When trigonal HfSn3O8 [P3m1] is calculated with PBE, the ρ is 3.091 g/cm3, the average distance from each atom to its closest neighbor is 1.931 angstrom, the a is 6.312 angstrom, the unit-cell parameter c is 10.31 angstrom and the mean interatomic distance between tin and its 4 nearest neighbouring atoms is 1.933 angstrom.

We ran LDA on orthorhombic In3Al4GaAs8 [Amm2] and found that its ρ is 4.843 g/cm3, its average distance from each atom to its closest neighbor is 2.470 angstrom, its a is 4.086 angstrom, its length of lattice vector b is 16.34 angstrom, its unit-cell parameter c is 11.52 angstrom and its mean interatomic distance between gallium and its 4 nearest neighbouring atoms is 2.458 angstrom.

When LaSiGeNbO8 [I-4m2] is calculated with r²SCAN, the ρ is 5.149 g/cm3, the average distance from each atom to its closest neighbor is 1.789 angstrom, the a is 6.965 angstrom, the unit-cell parameter c is 6.123 angstrom, the mean interatomic distance between silicon and its 4 nearest neighbouring atoms is 1.656 angstrom and the mean interatomic distance between germanium and its 4 nearest neighbouring atoms is 1.750 angstrom.

We ran PBE on Ti4Ni3PtSi4 [P-43m] and found that its ρ is 6.171 g/cm3, its average distance from each atom to its closest neighbor is 2.433 angstrom, its a is 5.663 angstrom, its mean interatomic distance between nickel and its 8 nearest neighbouring atoms is 2.431 angstrom and its mean interatomic distance between platinum and its 8 nearest neighbouring atoms is 2.519 angstrom.

We ran PBE on tetragonal Ag2BrCl [P4/mmm] and found that its ρ is 5.847 g/cm3, its average distance from each atom to its closest neighbor is 2.850 angstrom, its mean interatomic distance between chlorine and its 6 nearest neighbouring atoms is 2.865 angstrom and its mean interatomic distance between bromine and its 6 nearest neighbouring atoms is 2.865 angstrom.

We ran PBE on orthorhombic cadmium selenate (CdSeO4) [Cmcm] and found that its ρ is 4.669 g/cm3, its average distance from each atom to its closest neighbor is 1.771 angstrom, its a is 5.697 angstrom, its length of lattice vector b is 8.669 angstrom, its unit-cell parameter c is 7.356 angstrom and its mean interatomic distance between cadmium and its 6 nearest neighbouring atoms is 2.333 angstrom.

When BiLaO3 [R3c] is calculated with PBE, the ρ is 7.468 g/cm3, the average distance from each atom to its closest neighbor is 2.296 angstrom, the a is 6.301 angstrom, the unit-cell parameter c is 15.36 angstrom and the mean interatomic distance between lanthanum and its 6 nearest neighbouring atoms is 2.455 angstrom.

When LiZnPTe3Se [P1] is calculated with PBEsol, the ρ is 4.738 g/cm3, the average distance from each atom to its closest neighbor is 2.417 angstrom, the a is 6.160 angstrom, the length of lattice vector b is 6.520 angstrom, the unit-cell parameter c is 6.544 angstrom and the mean interatomic distance between selenium and its 3 nearest neighbouring atoms is 2.395 angstrom.

When cubic ZrTa3C4 [Pm-3m] is calculated with PBE, the ρ is 12.20 g/cm3, the average distance from each atom to its closest neighbor is 2.264 angstrom, the a is 4.529 angstrom, the mean interatomic distance between tantalum and its 6 nearest neighbouring atoms is 2.264 angstrom and the mean interatomic distance between zirconium and its 6 nearest neighbouring atoms is 2.264 angstrom.

We ran PBE on tetragonal Ta3B2 [P4/mbm] and found that its ρ is 14.74 g/cm3, its average distance from each atom to its closest neighbor is 2.248 angstrom, its a is 6.208 angstrom, its unit-cell parameter c is 3.301 angstrom and its mean interatomic distance between tantalum and its 6 nearest neighbouring atoms is 2.523 angstrom. Experiment gives Ta3B2 (P4/mbm) a density of 15 g/cm³ (X-ray) and a = 6.184 Å (U3Si2 type).

We ran PBE on monoclinic Al3Ga2P3As2 [Cm] and found that its ρ is 3.511 g/cm3, its average distance from each atom to its closest neighbor is 2.403 angstrom, its a is 13.12 angstrom, its length of lattice vector b is 3.958 angstrom, its unit-cell parameter c is 9.694 angstrom and its conventional-cell β is 119.5 degrees.

When Hf5ZrC3N3 [Cm] is calculated with LDA, the ρ is 12.61 g/cm3, the average distance from each atom to its closest neighbor is 2.242 angstrom, the a is 12.07 angstrom, the length of lattice vector b is 3.166 angstrom, the unit-cell parameter c is 7.678 angstrom and the conventional-cell β is 107.6 degrees.

We ran PBEsol on Cd8Te6SeS [F-43m] and found that its ρ is 5.732 g/cm3, its average distance from each atom to its closest neighbor is 2.687 angstrom, its a is 12.72 angstrom, its mean interatomic distance between selenium and its 4 nearest neighbouring atoms is 2.664 angstrom and its mean interatomic distance between sulfur and its 4 nearest neighbouring atoms is 2.583 angstrom.

We ran PBEsol on monoclinic GeCN2O [Cc] and found that its ρ is 4.391 g/cm3, its average distance from each atom to its closest neighbor is 1.505 angstrom, its a is 8.411 angstrom, its length of lattice vector b is 5.183 angstrom, its unit-cell parameter c is 4.467 angstrom and its conventional-cell β is 92.12 degrees.

When tetragonal Ag2Sb2Te3Se [I4/mmm] is calculated with r²SCAN, the ρ is 7.088 g/cm3, the average distance from each atom to its closest neighbor is 2.974 angstrom, the a is 5.974 angstrom, the unit-cell parameter c is 12.09 angstrom, the mean interatomic distance between tellurium and its 6 nearest neighbouring atoms is 3.007 angstrom and the mean interatomic distance between selenium and its 6 nearest neighbouring atoms is 2.975 angstrom.

When Ga4Al4N4As3P [R3m] is calculated with PBE, the ρ is 4.311 g/cm3, the average distance from each atom to its closest neighbor is 2.070 angstrom, the a is 7.208 angstrom, the unit-cell parameter c is 17.94 angstrom, the mean interatomic distance between phosphorus and its 4 nearest neighbouring atoms is 2.329 angstrom and the mean interatomic distance between arsenic and its 4 nearest neighbouring atoms is 2.383 angstrom.

We ran PBEsol on tetragonal strontium zirconate and found that its ρ is 5.481 g/cm3, its average distance from each atom to its closest neighbor is 2.187 angstrom, its a is 5.744 angstrom, its unit-cell parameter c is 8.332 angstrom and its mean interatomic distance between zirconium and its 6 nearest neighbouring atoms is 2.087 angstrom. Experimentally, it has a density of 5.3 g/cm³ (tetragonal perovskite, 1173 K, theoretical density) and a = 5.85, c = 8.295 Å (tetragonal, high-temperature form, above 900 C).

When cubic PdAu7 [Fm-3m] is calculated with PBEsol, the ρ is 18.53 g/cm3, the average distance from each atom to its closest neighbor is 2.865 angstrom, the a is 8.104 angstrom, the mean interatomic distance between gold and its 12 nearest neighbouring atoms is 2.865 angstrom and the mean interatomic distance between palladium and its 12 nearest neighbouring atoms is 2.865 angstrom.

We ran PBEsol on tetragonal InGe2NbO8 [I-4m2] and found that its ρ is 5.829 g/cm3, its average distance from each atom to its closest neighbor is 1.809 angstrom, its a is 6.613 angstrom and its unit-cell parameter c is 6.267 angstrom.

When Tl3AsSe3 [R3m] is calculated with PBE, the ρ is 6.976 g/cm3, the average distance from each atom to its closest neighbor is 2.756 angstrom, the a is 10.26 angstrom and the mean shortest distance from Se to any other atom is 2.429 angstrom. Measurements on it find a density of 7.83 g/cm³ and a = 9.8, c = 7.08 Å.

We ran PBEsol on Na2TaNbO6 [R3] and found that its ρ is 5.808 g/cm3, its average distance from each atom to its closest neighbor is 2.020 angstrom, its a is 5.492 angstrom, its unit-cell parameter c is 13.65 angstrom and its mean interatomic distance between sodium and its 6 nearest neighbouring atoms is 2.505 angstrom.

We ran PBEsol on monoclinic lanthanum scandate (LaScO3) [P2_1/m] and found that its ρ is 4.942 g/cm3, its average distance from each atom to its closest neighbor is 2.086 angstrom, its a is 6.110 angstrom, its length of lattice vector b is 3.986 angstrom, its unit-cell parameter c is 6.661 angstrom and its conventional-cell β is 106.1 degrees. Experimentally, LaScO3 (perovskite, Pnma) has a density of 5.786 g/cm³ (from unit-cell volume).

When hexagonal La7Sc [P-6m2] is calculated with r²SCAN, the ρ is 5.881 g/cm3, the average distance from each atom to its closest neighbor is 3.650 angstrom, the a is 7.472 angstrom, the unit-cell parameter c is 5.941 angstrom, the mean interatomic distance between scandium and its 12 nearest neighbouring atoms is 3.692 angstrom and the mean interatomic distance between lanthanum and its 12 nearest neighbouring atoms is 3.705 angstrom.

We ran r²SCAN on KNa2SbS4 [I-42m] and found that its ρ is 2.771 g/cm3, its average distance from each atom to its closest neighbor is 2.602 angstrom, its a is 7.172 angstrom, its unit-cell parameter c is 7.808 angstrom, its mean interatomic distance between sodium and its 4 nearest neighbouring atoms is 2.906 angstrom and its mean interatomic distance between potassium and its 4 nearest neighbouring atoms is 3.260 angstrom.

When Ta2W4CN5 [Cm] is calculated with r²SCAN, the ρ is 15.57 g/cm3, the average distance from each atom to its closest neighbor is 2.191 angstrom, the a is 5.804 angstrom, the length of lattice vector b is 5.749 angstrom, the unit-cell parameter c is 7.675 angstrom and the conventional-cell β is 100.9 degrees.

We ran PBEsol on cubic Al4As3P [P-43m] and found that its ρ is 3.389 g/cm3, its average distance from each atom to its closest neighbor is 2.415 angstrom, its a is 5.627 angstrom, its mean interatomic distance between phosphorus and its 4 nearest neighbouring atoms is 2.393 angstrom and its mean interatomic distance between arsenic and its 4 nearest neighbouring atoms is 2.451 angstrom.

When Fe8Co4NiPd3 [Pmm2] is calculated with PBEsol, the ρ is 9.392 g/cm3, the average distance from each atom to its closest neighbor is 2.475 angstrom, the a is 3.559 angstrom, the length of lattice vector b is 5.137 angstrom, the unit-cell parameter c is 10.26 angstrom and the mean interatomic distance between nickel and its 12 nearest neighbouring atoms is 2.559 angstrom.

When monoclinic Y2ScAl3N6 [C2/m] is calculated with PBE, the ρ is 4.840 g/cm3, the average distance from each atom to its closest neighbor is 2.148 angstrom, the a is 5.474 angstrom, the length of lattice vector b is 9.561 angstrom, the unit-cell parameter c is 5.386 angstrom and the conventional-cell β is 109.3 degrees.

We ran r²SCAN on SnPbGe6Te8 [Cm] and found that its ρ is 6.253 g/cm3, its average distance from each atom to its closest neighbor is 2.841 angstrom, its a is 28.23 angstrom, its length of lattice vector b is 4.266 angstrom, its unit-cell parameter c is 7.871 angstrom and its conventional-cell β is 92.95 degrees.

We ran PBEsol on YAlO3 [R-3c] and found that its ρ is 5.417 g/cm3, its average distance from each atom to its closest neighbor is 1.956 angstrom, its a is 5.257 angstrom, its unit-cell parameter c is 12.60 angstrom and its mean interatomic distance between yttrium and its 12 nearest neighbouring atoms is 2.625 angstrom. Experimentally, YAlO3 (GdFeO3 type, Pnma) has a density of 5.36 g/cm³.

We ran PBE on monoclinic Al2Ga2PAs2Sb [P2] and found that its ρ is 4.214 g/cm3, its average distance from each atom to its closest neighbor is 2.472 angstrom, its a is 5.801 angstrom, its length of lattice vector b is 5.801 angstrom, its unit-cell parameter c is 5.808 angstrom and its conventional-cell β is 90.08 degrees.

We ran PBE on Y3ScIn4O12 [R3] and found that its ρ is 5.870 g/cm3, its average distance from each atom to its closest neighbor is 2.154 angstrom, its a is 5.626 angstrom, its unit-cell parameter c is 29.82 angstrom, its mean interatomic distance between scandium and its 6 nearest neighbouring atoms is 2.170 angstrom and its mean interatomic distance between yttrium and its 6 nearest neighbouring atoms is 2.292 angstrom.